Simulation summary

(100) ordered InP$_{0.6}$Sb$_{0.4}$ surface (I-4m2), d$_{slab}$ = 8.7 Å | r²SCAN | VBM depth below vacuum 4.87 eV
rock-salt PbSe (Fm-3m), (001) surface, 6.2 Å film | LDA | VBM depth below vacuum 4.52 eV
(0001) A-type lanthanum sesquioxide surface, d$_{slab}$ = 6.0 Å | LDA | VBM depth below vacuum 5.86 eV
BiSbSe$_{3}$ (R3m), sheet, number of layers: 2 | PBE+D3(BJ) (remark: doubtful) | VBM depth below vacuum 5.32 eV
Bi$_{3}$SbTe$_{6}$, neutral vacancy on the tellurium sublattice (site 5 of 6) in a sheet, supercell size: 20 atoms | HSE03 (remark: doubtful) | VBM depth below vacuum 4.83 eV
3R-molybdenum(IV) selenide (R3m), sheet, number of layers: 4 | r²SCAN (remark: doubtful) | VBM depth below vacuum 4.95 eV
SiP (silicon monophosphide), sheet | LDA | VBM depth below vacuum 6.00 eV
Pb2SnSe3 (Immm), (100) surface, 8.5 Å film | RPBE | VBM depth below vacuum 4.18 eV